Al(C2H5)3* + TiF4* ⟶ Al(C2H5)3F* + TiF3* step at the Al-terminated γ-TiAl (110) slab by harmonic transition-state theory on RPBE//rev-vdW-DF2 (remark: only an estimate, as no saddle converged) → log10 of the forward rate coefficient in s⁻¹ per surface site at 200 °C, for unit coverages of the reactants 5.6, log10 of the forward rate coefficient in s⁻¹ per surface site at 300 °C, for unit coverages of the reactants 7.0, log10 of the forward rate coefficient in s⁻¹ per surface site at 400 °C, for unit coverages of the reactants 7.9
Si–N bond-breaking reaction of Si(NH2)3-NHSiH3 (a cluster representing silicon nitride) with F⁻ and NH4⁺ in water, explicit solvation by 3 extra waters, 1 molar etchant in preassociated form, associative channel by LC-ωPBE-D3(BJ)/SMD//B3LYP-D4 (remark: this method missed its lab check; probably overstates the barrier, as another protonated group would leave first; ωB97M-V's Si-N barriers are far below those from measured etch rates) → largest free energy barrier at 25 °C measured from the reactants or any preceding on- or off-pathway minimum 58.7 kJ mol⁻¹, log10 of the Eyring rate constant per bond (s⁻¹) at 25 °C and 1 M preassociated etchant 2.5
initially bare amorphous HfO2, after adsorbing 5.0 HBr per nm², 1.20 nm² cell by r2SCAN+rVV10 (remark: a rebuilt layer, which a real surface needn't reach; from a provisional projection; one patch of a glass that a learned potential made) → mean ICOHP of the intact O–Hf back bonds before modification, for surface O bonded to 1 H of the added atoms -6.03 eV, bond-averaged ICOHP for intact back bonds from surface O with 1 added H to neighboring Hf, after modification -3.98 eV
the aqueous cleavage of the Si-N bond of Si(OH)3-NHCH3 (a cluster model of SiCN) by water, 3 further explicit waters, in pure water, associative path by ωB97M-V/C-PCM//B3LYP-D4 (remark: this method missed its lab check; the change with temperature is unreliable; ωB97M-V's Si-N barriers are far below those from measured etch rates) → log10 of the Eyring rate constant per bond (s⁻¹) in pure water at 80 °C 3.6, log10 of the Eyring rate constant per bond (s⁻¹) in pure water at 160 °C 3.5
α-PbO2-type TiO2 with 2 Sc substituted for Ti and 1 O vacancy per 12 formula units, lowest-energy configuration found, zero stress, space group P1 by HSE06 on r2SCAN+rVV10 geometries (remark: not checked against measurements; the α-PbO2-type cell's phonons weren't tested) → theoretical electronic band gap 4.29 eV
Li2AgPb (F-43m), DFT-r2SCAN optimised crystal structure by PBEsol → ρ₀λ figure of merit in the constant-mean-free-path approximation 12.9 ×10⁻¹⁶ Ω m²
gas-phase dissociation Ni(EtCp)(OH)⁻ → Ni(EtCp)⁻ + OH by ωB97M-V//ωB97X-D3(BJ) (remark: not checked against measurements; the double hybrid and the other functionals disagree; a ground state's spin is unsure) → D(0 K) 4.49 eV
dimerized Si(100)-(2×1) surface saturated with one H atom per dimer atom, reaction Si-H* + SiH2I2 → Si-I* + SiH3I, 1.18 nm² periodic slab, gas held at 10 Pa by transition-state theory on HSE06-D3(BJ)//r2SCAN+rVV10 (remark: not checked against measurements) → log10(k_des/s⁻¹) of the gaseous product at 250 °C 13.0
initially unpassivated platinum (111) surface with oxygen adsorbed to an areal density of 5.0 atoms/nm², reaction O(g) → O(surface), periodic surface cell, 0.80 nm² in area by r2SCAN+rVV10 (remark: this method missed its lab check; r2SCAN+rVV10's magnetism here may be an artefact) → cumulative average reaction energy up to this coverage, starting from zero -4.05 eV
RuAl (Pm-3m), step along [011] on the Al-ended (100) surface, unreconstructed, one layer high, from the vicinal (3 -1 1) surface with terraces 6.3 Å wide, third lowest-energy edge termination in PBEsol at midway chemical potentials, whose least coordinated atom is Al with 7 neighbours, with 1 fewer Al atom per period than the crystal and its terraces would have by LDA on rescaled PBEsol geometries (remark: the same calculation in r2SCAN+rVV10 missed its lab check) → formation energy per step period at the center of the chemical potential range bounded by the pure elements 2487 meV, ledge energy per unit length at the centre of the chemical potential window set by the pure elements 593.8 meV/Å, step energy per repeat unit under Ru-rich conditions (Δμ_Ru = 0 relative to elemental Ru) 1859 meV, step energy per repeat unit under Al-rich conditions (Δμ_Al = 0 relative to elemental Al) 3115 meV
zinc-blende InP (F-43m), Au on In's site, net spin 2 μB at charge 0 and 1 μB at charge -1 by DD-r2SCAN (remark: the spin is unsure; such values missed their lab check) → emission bandwidth at 0 K for electron capture by a center of charge 0 0.11 eV, PL FWHM (0 K, hole capture, initial charge -1) 0.11 eV
4H hexagonal LaInO3, stress-free, space group P31c by r2SCAN+rVV10 (remark: not checked against measurements; the 4H hexagonal cell is probably only metastable; the 4H hexagonal cell's phonons weren't tested) → ⟨La–X⟩ bond length 2.451 Å, La-site ECoN 5.7, ⟨In–X⟩ bond length 2.174 Å, In-site ECoN 5.8
3C-SiC, gallium interstitial, at the global minimum of its migration energy profile by PBEsol (remark: a rival form or path lies close; not checked against measurements) → relaxation volume in charge state +3 with the Fermi level at the valence band maximum 12.9 Å3, defect relaxation volume in charge state +3 at EF = E_CBM 11.0 Å3
aqueous-phase reaction between H2O2 and GeH2(SiH3)2 forming H2O and GeH(OH)(SiH3)2, solutes in molecular (undissociated) form, 1 M in pure water, implicit solvation only by DLPNO-CCSD(T)/CBS//B3LYP-D4 plus ωB97M-V/SMD solvation (remark: checked against only a few measurements) → change in Gibbs energy on reaction at 25 °C -354.8 kJ mol⁻¹
h-BN-like Al0.67Sc0.33N with 8.33% Ga substitution on the cation sublattice, layers constrained to be planar, Al28Sc16Ga4N48 SQS supercell, one configuration, coherent with wurtzite (0001) at -2% biaxial strain by HSE06 on r2SCAN+rVV10 geometries (remark: this method missed its lab check) → theoretical electronic band gap (counting any defect levels) 2.74 eV
α-cristobalite SiO2(101) with 4.9 × 10¹⁴ F atoms per cm², ligand transfer F* + GeCl4 → Cl* + GeFCl3, which hands Cl to a top Si atom (originally bonded to 3 O and 1 F), periodic surface cell, 1.63 nm² in area by r2SCAN+rVV10 → Bader charge on the reacting Si atom in the transition state 3.31 e, Bader charge on the reacting F atom in the transition state -0.80 e, Bader charge on the reacting Ge atom in the transition state 2.06 e, Bader charge on the reacting Cl atom in the transition state -0.63 e
the gas-phase reaction IrI3 → IrI2 + I by a collision-limit estimate on r2SCAN-D4//PBE0-D3(BJ) with Lindemann falloff (remark: not checked against measurements; a ground state's spin is unsure; spin-orbit coupling is treated only roughly) → log k upper limit (base 10, k in s⁻¹) at 300 °C and 100 Pa N2 -4.0
the gas-phase dissociative ionization e⁻ + AlMe3(NMe3) → AlMe2(NMe3) + CH3⁺ + 2 e⁻ by PBE0-D3(BJ)//ωB97X-D3(BJ) (remark: not checked against measurements) → thermochemical onset at 0 K 13.51 eV
amorphous Al2O3 on amorphous InGaZnO4, O atom (bonded to 3 Al at 1.79 to 1.82 Å; 4.4 Å from the defect's centre; 0.8 Å into the amorphous Al2O3 from the interface) at an O vacancy (charge 0; 5.1 Å into the amorphous Al2O3 from the interface) in a stack by r2SCAN ΔSCF on HSE06 geometries (remark: atoms' shifts narrowly missed their lab check; one small model of the interface; the band offset between the layers probably has the wrong sign) → O 1s binding energy shift relative to the average inside the defect-free amorphous InGaZnO4 0.64 eV
freestanding (110)-oriented Hf0.5Zr0.5O2 thin film 3 cation layers thick, cut from the ferroelectric orthorhombic Pca2_1 phase, polar c axis, layer-by-layer Hf/Zr ordering, no adsorbates by LDA on r2SCAN+rVV10 geometries (remark: not checked against measurements) → bulk energy of the parent phase with respect to monoclinic P21/c bulk 43.9 meV per cation
AlCl3 adsorbed on bare tetragonal W2N(001), of the β-Mo2N type, coverage 0.68 per nm², intact by r2SCAN+rVV10 (remark: the surface is metastable, as it has a lower form; at best metastable, as a reacted form is lower in r2SCAN+rVV10) → sum of the net atomic Bader charges over the adsorbate -0.33 e, change in surface work function due to the adsorbate 0.36 eV
the gas-phase dissociative electron attachment e⁻ + ReO3(OH) → ReO2(OH) + O⁻ by PBE0-D3(BJ)//ωB97X-D3(BJ) (remark: not checked against measurements) → thermochemical onset at 0 K 4.53 eV
SiH(CH3)3(ads) → SiH(CH3)2(ads) + CH3(ads) on Mo(110) by r2SCAN+rVV10//rev-vdW-DF2 (remark: not checked against measurements) → reaction energy at infinite separation of the adsorbed species -1.91 eV
clean (001) surface of C54-TiSi2, tricarbonyl(trimethylenemethane)ruthenium adsorbed on a full inhibitor layer of bis(dimethylamino)dimethylsilane (bound by SiMe2(NMe2)2 → SiC4H12N* + C2H6N*; 1.3 per nm²), 1.57 nm² of surface per supercell by transition-state theory on rev-vdW-DF2//r2SCAN+rVV10 (remark: not checked against measurements; the slab has a lower form; with estimated vibrations) → Arrhenius desorption activation energy of the intact molecule at 250 °C 0.86 eV, log10 of the molecular desorption rate constant in s⁻¹ at 150 °C 8.9, log10 of the molecular desorption rate constant in s⁻¹ at 250 °C 10.9, log10 of the molecular desorption rate constant in s⁻¹ at 350 °C 12.2